{"formula": "α-cristobalite SiO2(101) with 4.9 single silanols per nm²", "case": "reaction O-Cu(hfac)* + HCOOH → O-Cu(O2CH)* + Hhfac (co-reactant's ligand exchange; following O-H* + Cu(hfac)2 → O-Cu(hfac)* + Hhfac; the grafted Cu is bonded to one O of the surface), 1.63 nm² cell", "xc": "ωB97M-V//r2SCAN+rVV10", "remark": "not checked against measurements", "adsorption energy before reaction, E(adsorbed) − E(separated) [eV]": -1.20, "reaction energy from separated reactants to separated products [eV]": 0.89, "E_rxn at the most stable site found (separated products vs. separated reactants) [eV]": 0.44, "energy change from separated reactants to products still adsorbed on the surface [eV]": -0.24, "E_des of the gaseous product [eV]": 1.12}
{"formula": "HfZrO4", "sg": "Pc", "case": "yttrium-on-zirconium substitution, polar orthorhombic phase, Hf and Zr in alternate (001) planes, charge +1, spin 1, about C1 symmetry, nucleus: Hf with 7 O at 2.05 to 2.22 Å, 3.69 Å from the atom with the most spin", "xc": "PBEsol on HSE06 geometries", "remark": "a lower, rearranged state exists", "spin density integrated over the atom's Voronoi cell [electrons]": -0.013}
{"formula": "MoN", "sg": "Pnma", "case": "interstitial zinc (Zn_i) diffusion, axes b < c < a", "xc": "DFT-r2SCAN", "Bader charge on Zn at the saddle point [e]": 0.38, "Zn magnetic moment at the saddle point [μ_B]": 0, "relaxation volume at the saddle point [Å³]": 20.1, "nearest zinc-nitrogen distance at the transition state [Å]": 1.77, "nearest zinc-molybdenum distance at the transition state [Å]": 2.25}
{"formula": "amorphous-phase WO3", "case": "reaction W-O + H2O → W-OH + H-O of one molecule with one W-O bond, for one 2.06 Å W–O bond chosen for its low-energy transition state, attacked W coordinated by 6 O, leaving O by 2 W, W–O–W angle 105°", "xc": "r2SCAN on r2SCAN+rVV10 geometries", "remark": "the same calculation in r2SCAN+rVV10 missed its lab check on reaction energies; a learned potential made the glass; other bonds change too; its cells are open ones, with large voids; the search is unsure in glasses with a metal; the molecule falls apart with no barrier; includes a lasting rearrangement of the glass", "energy of the product minus that of the free molecule plus the empty glass [eV]": -0.61}
{"formula": "amorphous phase of In-Ga-Zn-O with 2:3:1 cation stoichiometry", "case": "O atom (neighbours Ga at 1.95 Å (which has 5 O), Zn at 1.99 Å (4 O), In at 2.13 Å (6 O); 3.48 Å from the defect) at an O vacancy (charge 0; the missing O was bonded to 1 In and 2 Ga; nearest metals In at 1.4 Å, Ga at 2.0 Å, Ga at 2.5 Å, Zn at 3.5 Å and Ga at 3.5 Å)", "xc": "LAK with a full core hole on r2SCAN geometries", "remark": "such values missed their lab check; a learned potential made the glass", "E_onset(with defect) − E_onset(without defect) for the same atom's O K-edge absorption [eV]": -0.23, "defect-induced shift of the same atom's O K-edge absorption centroid [eV]": 0.11}
{"formula": "W on Hf's site near the interface of monoclinic HfO2(001) on amorphous SiO2", "case": "1.1 Å into the monoclinic HfO2 from interface 2, at a site bonded to 7 O", "xc": "DFT-HSE06", "remark": "one site in one model; includes a wider rearrangement of the stack; this method missed its lab check", "defect effective U parameter centered on charge state -1 [eV]": 0.28, "defect effective U parameter centered on charge state -2 [eV]": 0.34}
{"formula": "cyclo[CH(O)CHCHCHCHCH](ads) → CHCHCHCHCHCHO(ads) on Rh(100)", "xc": "RPBE//rev-vdW-DF2", "remark": "not checked against measurements", "reaction energy relative to isolated adsorbed species, without coadsorbate interactions [eV]": -0.41}
{"formula": "Br-passivated 2×1 Si(100) surface with each dimer atom capped by a single Br", "case": "one impact of a neutral 5 eV F atom, along the normal, straight-in line passing 0.93 Å from Br (z = +2.1 Å) and 0.70 Å from Si (z = 0), z from the top, slab at 0 K, depth convention positive below the host's highest atom", "xc": "r2SCAN molecular dynamics", "remark": "one trajectory, not a mean", "ΔPE at 48.7 fs [eV]": -0.60, "ΔPE at 58.9 fs [eV]": -0.49, "ΔPE at 79.7 fs [eV]": 0.33, "ΔPE at 96.3 fs [eV]": 1.03, "ΔPE at 110.6 fs [eV]": 0.35, "ΔPE at 138.8 fs [eV]": 1.08}
{"formula": "clean AlAs (110)", "case": "neutral Be atom on Al's site, 1.36 nm² surface cell", "xc": "rev-vdW-DF2//r2SCAN+rVV10", "remark": "r2SCAN+rVV10 missed its lab check; may include the trapping of the dopant's carrier", "E(top layer) − E(layer 6) [eV]": -0.13, "segregation energy from the sixth atomic layer to the second atomic layer, negative if favourable [eV]": 0.07, "E_seg (layer 6 → layer 3), negative if favorable [eV]": 0.00, "segregation energy to the 4th atomic layer from the 6th (negative = energetically favored) [eV]": -0.01}
{"formula": "free-standing InSe monolayer with an Cr adatom", "xc": "r2SCAN+rVV10", "remark": "such values missed their lab check", "double donor level (2+/+) above E_v [eV]": -0.43, "double donor level (2+/+) below E_c [eV]": 2.50, "ε(+2/+1) − E_vac [eV]": -6.70, "donor level (+/0) above E_v [eV]": 1.30, "donor level (+/0) below E_c [eV]": 0.77, "ε(+1/0) − E_vac [eV]": -4.97}
{"formula": "layered perovskite Sr4Ti3O10 (Ruddlesden-Popper) with 2 La and 2 Na in place of Sr for every 2 formula units", "case": "lowest arrangement found, stress-free, space group Pc, the ideal Ruddlesden-Popper cell's axes a ≤ b", "xc": "PBEsol on r2SCAN+rVV10 geometries", "remark": "not checked against measurements; the Ruddlesden-Popper cell can't hold tilts that may lower it; its symmetry isn't settled", "site-averaged aa component of the La Born effective charge tensor [e]": 4.28, "mean La BEC along b [e]": 4.28, "mean cc component of the Born effective charge tensor of La [e]": 3.40, "site-averaged aa component of the Ti Born effective charge tensor [e]": 6.55, "mean Ti BEC along b [e]": 6.55, "mean cc component of the Born effective charge tensor of Ti [e]": 5.22}
{"formula": "near-interface Ge dangling bond with two Si and one Ge back-bonds at SiO2 on strain-relaxed Si0.5Ge0.5(001)", "case": "0.5 Å into the Si0.5Ge0.5 from interface 2, total charge +1, reaction: Ge-H → bare Ge + H in a nearby bond", "xc": "r2SCAN + harmonic transition-state theory", "remark": "one path at one site in one model; the products have a lower arrangement; only H's modes are counted; no tunnelling; the same calculation in HSE06 missed its lab check", "k_r,H/k_r,D at 125 °C": 1.9, "k_r,H/k_r,D at 400 °C": 1.6}